Calculated properties

Within r²SCAN with semicore states, an In atom (bonded to 5 O at 2.05 to 2.19 Å) in low-density non-crystalline InGaZnO4 (mass density 5.24 g/cm³) (pristine structure from quench run 4) (remark: such values missed their lab check, which had only other elements; a learned potential made the glass) is found to have a QCC C_Q for In-115 of 183 MHz.